First-principles data

* In–InGaAs₂(001) interface: r²SCAN with HSE06 band edges (remark: this method failed a lab check: a barrier's change between two contacts on one III–V crystal; this method failed a lab check: a barrier's change between two nitrides or other such compounds on Si or Ge) n-type Schottky barrier height 0.09 eV, p-type Schottky barrier height 0.42 eV
* VNi₃–BeTe(001) interface: r²SCAN with HSE06 band edges (remark: this method failed its lab check) n-type Schottky barrier height 2.32 eV, p-type Schottky barrier height 0.09 eV
* Zr₂Cu–β-Ga₂O₃(100) interface: r²SCAN with HSE06 band edges (remark: this method failed its lab check) n-type Schottky barrier height 0.01 eV, p-type Schottky barrier height 4.17 eV
* SnO₂(101) covered by Pd₂Si(112̄1): r²SCAN+rVV10 (remark: this method failed a lab check: work of separation) work of separation (WoS) 2.08 J/m^2